Computed values

gas-phase electron-impact dissociative ionization Co(OAc) + e⁻ → Co⁺ + OAc + 2e⁻; B2GP-PLYP-D3(BJ)//ωB97X-D3(BJ) (remark: not checked against measurements; spin-contaminated; an electronic state is unsure); 0 K thermochemical threshold energy 10.71 eV
gas-phase reaction MoO2 → MoO + O; rev-vdW-DF2//PBE0-D3(BJ) (remark: not checked against measurements); enthalpy change for the reaction at 298 K 703.3 kJ mol⁻¹
CoF2 adsorbed on Co/Si-terminated CoSi(100); RPBE//rev-vdW-DF2 (remark: the same calculation in rev-vdW-DF2 missed its lab check; some starts fell apart, so it may be short-lived); E_ads (negative if bound) -2.14 eV; formation energy w.r.t. Co(s) + HF(g) + H₂(g) -0.25 eV
bare Ru(0001), reaction [C6H5N]H* + HfCpCl3 → [C6H5N]Hf(C5H5)Cl2* + HCl (HfCpCl3 = trichloro(cyclopentadienyl)hafnium) at a full inhibitor layer of aniline (bound by aniline → C6H6N* + ½ H2; 1.9 per nm²), 1.57 nm² cell; r2SCAN+rVV10 (remark: not checked against measurements; a higher saddle may lie on the way; from a constrained structure, not a true saddle; the true top may be higher); ETS relative to the separated reactants -0.77 eV; transition-state energy relative to the adsorbed state 1.80 eV
InGaZnO₄ (amorphous), reaction Ga-O + H2 → Ga-H + H-O of one molecule with one Ga-O bond, at one 2.13 Å bond picked for a low transition state, with the attacked Ga bonded to 5 O, and the leaving O to 2 Zn, 1 In and 1 Ga at angles of 93°, 121° and 129° to the bond; r2SCAN+rVV10 (remark: not checked against measurements; a learned potential made the glass; the search is unsure in glasses with a metal); energy of the unreacted molecule adjacent to the bond vs. the isolated molecule and guest-free glass 0.51 eV
polar orthorhombic (Pca21) HfO₂, in-plane cell vectors of the polar phase's (111) plane scaled by +1% biaxial strain, own orientation of lowest energy; DFT-r2SCAN (remark: not checked against measurements); film energy relative to the polar orthorhombic phase (Pca2_1) film 0.0 meV per formula unit
gas-phase EI fragmentation pathway ZnBr₂ + e⁻ → ZnBr + Br⁺ + 2e⁻; ωB97M-V//ωB97X-D3(BJ) (remark: not checked against measurements); 0 K thermochemical threshold energy 15.48 eV
P21/c monoclinic phase of ZrO₂ with Er dopants at 12.5% of cation sites and charge-neutralizing O vacancies at 3.12% of sites, stress-free, Zr₂₈Er₄O₆₂ SQS supercell, one configuration; r2SCAN+rVV10 (remark: not checked against measurements); isotropic aggregate bulk modulus, (KV + KR)/2 180 GPa; GH 85 GPa
reaction CF₃CH₂OCF₂CHF₂(g) → CHF₂CF₂O(g) + CF₃CH₂(g), parent molecule: 1,1,2,2-tetrafluoroethyl 2,2,2-trifluoroethyl ether; r2SCAN-D4//ωB97X-D3(BJ) (remark: not checked against measurements); bond strength (BDE, 0 K) 3.50 eV
reaction AlCpCl2* → AlCl2* + (Cp)* on Al/Rh-terminated RhAl(110); rev-vdW-DF2 (remark: this method missed its lab check); reaction barrier measured from the adsorbed reactant 0.32 eV; apparent activation barrier, referenced to the gas-phase reactant -2.38 eV
H-covered Ge(110), reaction Si2H6(g) + H* → SiH3* + SiH4(g) (exchange with a surface group; the molecule's Si atom gives one of its own H atoms to the leaving group, and takes the surface's) at a surface Ge atom, 1.36 nm² cell; r2SCAN+rVV10; d(Si–Ge) at the TS (bond formed) 3.58 Å; distance between Si and H at the transition state, the shorter of two bonds the reaction forms 1.65 Å; distance between Si and H at the transition state, the longer of two bonds the reaction forms 2.02 Å; TS bond length of the Si–Si bond that is cleaved 2.42 Å; d(Si–H) at the TS (bond cleaved) 1.74 Å; d(Ge–H) at the TS (bond cleaved) 1.59 Å
monoclinic ZrO₂, F_O-Hᵢ complex, charge +1, spin 1/2, on the O site with 3 Zr at a mean 2.09 Å, about C1 symmetry, nucleus: F with 3 Zr at 2.21 to 2.29 Å, 1 H at 2.31 Å and 1 O at 2.49 Å, part of the defect, 2.23 Å from the atom with the most spin; PBEsol on HSE06 geometries (remark: this charge is never the stable one); net unpaired spin inside the atomic Voronoi polyhedron 0.008 electrons